{"formula": "Cd₂GeTe₄", "sg": "I4̄", "xc": "HSE06+D3", "enthalpy of formation [eV/atom]": -0.29}
{"formula": "AuTaWTe₅", "sg": "C2/m", "xc": "r2SCAN+rVV10", "enthalpy of formation [eV/atom]": -0.13}
{"formula": "BaCr2RuO6", "sg": "C2/m", "xc": "r2SCAN+U", "enthalpy of formation [eV/atom]": -2.21}
{"formula": "Cu2SnPS4F", "sg": "P21/c", "xc": "r2SCAN+rVV10", "enthalpy of formation [eV/atom]": -0.70}
{"formula": "Zr2IrSn", "sg": "P21/m", "xc": "r2SCAN meta-GGA", "enthalpy of formation [eV/atom]": -0.70}
{"formula": "Ru4Nb13O44", "sg": "I-4", "xc": "r2SCAN meta-GGA", "enthalpy of formation [eV/atom]": -2.34}
{"formula": "CuPtSe₂", "sg": "P2₁/m", "xc": "r2SCAN+rVV10", "enthalpy of formation [eV/atom]": -0.30}
{"formula": "Ru₂InSb₅", "sg": "Cc", "xc": "r2SCAN+rVV10", "enthalpy of formation [eV/atom]": -0.16}
{"formula": "Hf₂Fe₂Be₁₅", "sg": "R3̄m", "xc": "r2SCAN meta-GGA", "enthalpy of formation [eV/atom]": -0.21}
{"formula": "Mn₇SiO₁₆", "sg": "Immm", "xc": "r2SCAN+U", "enthalpy of formation [eV/atom]": -1.97}
{"formula": "VCoPd", "sg": "I4mm", "xc": "r2SCAN meta-GGA", "enthalpy of formation [eV/atom]": -0.09}
{"formula": "MnAu6Zn", "sg": "Cmcm", "xc": "r2SCAN meta-GGA", "enthalpy of formation [eV/atom]": -0.17}
{"formula": "MgZnNiPtS₄", "sg": "Pc", "xc": "r2SCAN+rVV10", "enthalpy of formation [eV/atom]": -0.73}
{"formula": "orthorhombic LaTiO3", "sg": "Pnma", "xc": "r2SCANh", "enthalpy of formation [eV/atom]": -3.58}
{"formula": "Bi₂NiO₅", "sg": "P2₁/c", "xc": "r2SCAN+U+rVV10", "enthalpy of formation [eV/atom]": -1.17}
{"formula": "KAl₂SbO₆", "sg": "Pna2₁", "xc": "r2SCAN meta-GGA", "enthalpy of formation [eV/atom]": -2.52}
{"formula": "Rb₃CaY₃Te₇", "sg": "P3m1", "xc": "BEEF-vdW", "enthalpy of formation [eV/atom]": -1.43}
{"formula": "FeBi", "sg": "P4/nmm", "xc": "r2SCAN+rVV10", "enthalpy of formation [eV/atom]": 0.32}
{"formula": "GdNbSiN4", "sg": "Pnma", "xc": "r2SCAN meta-GGA", "enthalpy of formation [eV/atom]": -1.33}
{"formula": "Ti₂FeN", "sg": "P4/nmm", "xc": "r2SCAN meta-GGA", "enthalpy of formation [eV/atom]": -1.07}
{"formula": "MgBe2H6", "sg": "P21", "xc": "r2SCAN meta-GGA", "enthalpy of formation [eV/atom]": -0.14}
{"formula": "CuFeO(OH)F2", "sg": "P1", "xc": "r2SCAN+U+rVV10", "enthalpy of formation [eV/atom]": -1.67}
{"formula": "anatase HfO₂", "sg": "I4₁/amd", "measured": "HfO2 (phase not stated): formation enthalpy -1146 kJ/mol, or -3.959 eV/atom", "xc": "r2SCAN+U", "enthalpy of formation [eV/atom]": -3.87}
{"formula": "ZrMo₂O₅", "sg": "P1", "xc": "r2SCAN meta-GGA", "enthalpy of formation [eV/atom]": -2.48}
{"formula": "Y₂AgNiO₅", "sg": "P2₁/c", "xc": "r2SCAN+U", "enthalpy of formation [eV/atom]": -2.47}
{"formula": "Zn3Mn5O8", "sg": "I-43m", "xc": "r2SCAN+U", "enthalpy of formation [eV/atom]": -1.85}
{"formula": "In2WO7", "sg": "P-1", "xc": "r2SCAN+rVV10", "enthalpy of formation [eV/atom]": -1.87}
{"formula": "Mg3Fe13V8O32", "sg": "C2/m", "xc": "r2SCANh", "enthalpy of formation [eV/atom]": -2.29}
{"formula": "CaNb₂S₆", "sg": "P1", "xc": "r2SCAN meta-GGA", "enthalpy of formation [eV/atom]": -1.30}
{"formula": "BaSnSb₂S₆", "sg": "C2/c", "xc": "r2SCAN meta-GGA", "enthalpy of formation [eV/atom]": -0.81}
{"formula": "Cu₅InSe₄", "sg": "P1", "xc": "r2SCAN+rVV10", "enthalpy of formation [eV/atom]": -0.23}
{"formula": "Na₂Mg₃F₈", "sg": "C2/m", "xc": "r2SCAN meta-GGA", "enthalpy of formation [eV/atom]": -3.55}